Simulation summary

amorphous InGaZnO4 of low density (5.24 g/cm³), O atom (bonded to 1 In and 2 Ga at 1.81 to 2.10 Å), defect-free, quenched sample 7
functional: r2SCAN with semicore states
remark: such values missed their lab check; a learned potential made the glass
quadrupole coupling C_Q of ¹⁷O: 4.54 MHz